Calculated properties

[DD-PBE0 on HSE06 geometries] 4H-SiC, N–Mg complex (N_C–Mg_Si), 4H polytype, charge 0, spin 1/2, on the hexagonal site of C and the quasi-cubic site of Si, about C1 symmetry, nucleus: Si with 4 C at 1.85 to 1.89 Å, 1.85 Å from the atom with the most spin (remark: the isotropic part lacks core polarization): isotropic ²⁹Si hyperfine coupling a = 25.6 MHz, axial ²⁹Si hyperfine coupling b (A∥ = a + 2b) = 0.39 MHz
[harmonic transition-state theory on rev-vdW-DF2] reaction Al(C2H5)(EtCp)* → Al(EtCp)* + C2H5* on Al/Ru-terminated RuAl(110) (remark: this method missed its lab check on barriers; an adsorbate's ring lies on the surface, and has nearly left its metal): log10 of the forward rate constant in s⁻¹ (200 °C) = 6.8, log10 of the forward rate constant in s⁻¹ (300 °C) = 7.7, log10 of the forward rate constant in s⁻¹ (400 °C) = 8.3
[r2SCAN-D4//ωB97X-D3(BJ)] the gas-phase oxidative addition IrH(PF3)3 + Si2H6 → IrH(SiH3)2(PF3)3 (remark: the same calculation in ωB97M-V missed its lab check on activation energies): activation enthalpy at 298 K (from separated reactants, singlet path) = -8.0 kJ/mol
[PBE0-D3(BJ) on r2SCAN+rVV10 geometries] CaMgSi₂O₆ with an amorphous structure, one triplet O2 molecule (remark: not checked against measurements; a learned potential made the glass; the search can miss sites where the gas takes an electron or reacts): solution energy at the lowest site (from the free gas, negative if bound, median over 5 cells) = 0.49 eV
[PBEsol] adsorbed Mg monomer at a type-B step (triangular microfacet) on Rh(111): energy at the step's foot relative to the terrace = -0.655 eV
[HISS] amorphous gallium zinc oxide (1:5 Ga:Zn) with one O replaced by Cl, at an O site originally bonded to Ga at 1.80 Å, Ga at 1.82 Å, Zn at 1.96 Å (remark: a learned potential made the glass; not checked against measurements; one site in one model; one of its charges may have a lower form; the ion has left its site, so it's more like an interstitial near a neutral vacancy; includes a lasting rearrangement of the glass): transition level below conduction band (+1/-1) = -0.18 eV
[ωB97X-D3(BJ)] product complex (PC) for the ligand exchange HfH₂(CH₃O)₂(g) + SiH₄(g) → HfH₃(CH₃O)(g) + SiH₃OCH₃(g), singlet: Hf-O distance (bond that the reaction breaks) = 2.22 Å, Hf-O Mayer bond order (bond that the reaction breaks) = 0.33, Si-H distance (bond that the reaction breaks) = 2.21 Å, Si-H Mayer bond order (bond that the reaction breaks) = 0.19, Hf-H distance (bond that the reaction forms) = 1.90 Å, Hf-H Mayer bond order (bond that the reaction forms) = 0.75
[PBEsol] low-cristobalite SiO₂(101) (single-silanol coverage: 4.9 nm⁻²), band of the C-H stretch of CH bonded to two O (one mode per cell) at the reacting site after the step O-Ru(C5H5)* + HCOOH → O-Ru(O2CH)* + CpH (earlier: RuCp2 binds at O-H and loses Cp as CpH), 1.6 nm² cell (remark: not checked against measurements; the product may have lower forms): infrared intensity (per cell, field normal to the surface) = 3.8 km/mol
[r²SCAN] corundum (Al₂O₃), Zn–Hf complex (Zn_Al–Hf_Al), charge 0 (remark: such values missed their lab check): initial-state O 1s binding-energy shift from the perfect crystal (mean over 3 atoms 1.6 Å from the defect's centre) = -0.08 eV, initial-state O 1s binding-energy shift from the perfect crystal (mean over 3 atoms 2.7 Å from the defect's centre) = -0.20 eV, initial-state O 1s binding-energy shift from the perfect crystal (mean over 3 atoms 3.0 Å from the defect's centre) = 0.30 eV, initial-state O 1s binding-energy shift from the perfect crystal (mean over 2 atoms 4.6 Å from the defect's centre) = -0.15 eV
[r2SCAN + transition-state theory] interstitial H in amorphous In-Ga-Zn oxide (In:Ga:Zn = 2:2:1), 168-atom sample no. 6 (remark: a learned potential made the glass; not checked against measurements): ratio of the proton's diffusivity to the deuteron's (at 100 °C) = 2.7, ratio of the proton's diffusivity to the deuteron's (at 300 °C) = 1.3, ratio of the proton's diffusivity to the deuteron's (at 400 °C) = 1.2
[r2SCAN+rVV10] bare monoclinic HfO2(-111), O atom (in C3H7O; bonded to C, and to Hf of the surface) of the adsorbed product of the step Ti(OiPr)4 → Ti(OiPr)3* + OiPr*, coverage 0.76 per nm² (remark: the product may have lower forms): bond length O-C = 1.40 Å, bond length O-Hf (to the surface) = 1.98 Å, height above the adsorbate-free surface's top heavy atom = 1.2 Å
[LAK on r2SCAN geometries] non-crystalline In-Ga oxide of metal composition In:Ga = 1:1, Ga atom (bonded to 5 O and 1 H; to 5 O without the defect; 1.73 Å from the defect) at interstitial H (charge -1; as H on metal; nearest metals Ga at 1.5 Å, Ga at 1.7 Å, Ga at 2.9 Å, In at 3.0 Å and In at 3.3 Å) (remark: such values missed their lab check; a learned potential made the glass; usually not the lowest form at this charge): quadrupole coupling C_Q of ⁷¹Ga = -9.8 MHz
[r2SCAN on HSE06 geometries] ordered Hf₀.₅Zr₀.₅O₂ (space group Pc, No. 7), N–Mg complex (N_O–Mg_Hf), polar orthorhombic phase, Hf and Zr in alternate (001) planes, charge +2, spin 1/2, on the O site with 2 Hf and 1 Zr at a mean 2.11 Å, about C1 symmetry, nucleus: Hf with 6 O at 2.06 to 2.24 Å and 1 N at 2.31 Å, 2.31 Å from the atom with the most spin: net spin on the atom (in its Voronoi cell) = 0.004 electrons
[ωB97M-V/SMD//B3LYP-D4] the aqueous oxidation of the Ge-Sn bond of GeF3-SnH3 (a cluster model of GeSn) by HO2⁻, 3 further explicit waters, etchant at 1 mol/L, multistep oxidation (remark: this method missed its lab check; probably too high, as this functional overestimates saddles with a long O-O bond): electronic energy of the fifth transition state relative to the separated reactants (Ge-O forms, O-O breaks and H transfer) = -31.6 kJ/mol
[HSE06] GaN, Fe–B complex (Fe_Ga–B_Ga), charge 0, spin 5/2, about C1 symmetry, nucleus: N with 3 Ga at 1.95 Å and 1 Fe at 1.96 Å, 1.96 Å from the atom with the most spin: principal ¹⁴N hyperfine value (smallest in size) = 4.20 MHz, principal ¹⁴N hyperfine value (middle in size) = 4.30 MHz, principal ¹⁴N hyperfine value (largest in size) = 7.32 MHz, core-polarization part of the isotropic ¹⁴N hyperfine coupling = -1.60 MHz
[PBEsol] Mg-substituted polar orthorhombic Hf₀.₅Zr₀.₅O₂ with Mg on 6.25% of cation sites and 3.12% of the O sites vacant to compensate it, (001) film at -2% biaxial strain, one quasi-random Hf15Zr15Mg2O62 cell, uniform polarization reversal with oxygen crossing the cation planes, through Pbcm (remark: not checked against measurements): switching barrier = 138.8 meV per formula unit, energy of the reversed state relative to the start, with the dopants left in place = 16.9 meV per formula unit, spontaneous polarization (half the charge switched along c) = 69.6 μC/cm²